Computed values

short-circuited W(110)/Hf₀.₅Zr₀.₅O₂(001)/W(110) capacitor with a polar Pca2_1 film, 8 cation planes thick, ordered alloy, bcc W strained to fit the film, abrupt single-domain model, polarization counted from cubic fluorite, with 1/2 O removed for each outermost cation at its top interface, polarized toward the top interface, at the interface that the polarization points toward | r2SCAN+rVV10 (remark: not checked against measurements; the film reconstructed here) | interfacial Hf–W contact density (Hf in the film, W in the electrode) 15.1 per nm² | shortest Hf(film)–W(electrode) distance 2.80 Å | avg. contact length, film Hf to electrode W 3.26 Å
(001)-oriented polar orthorhombic Hf₀.₅Zr₀.₅O₂ (space group Pca2_1) between short-circuited tungsten-terminated WN(0001) electrodes, 8 cation planes thick, ordered alloy, NiAs-type WN strained to fit the film, abrupt single-domain model, polarization counted from cubic fluorite, at the interface that the polarization points away from | r2SCAN+rVV10 (remark: not checked against measurements; the electrode is strained by up to 7.2%) | interfacial Hf–W contact density (Hf in the film, W in the electrode) 15.1 per nm² | shortest Hf(film)–W(electrode) distance 3.16 Å | avg. contact length, film Hf to electrode W 3.51 Å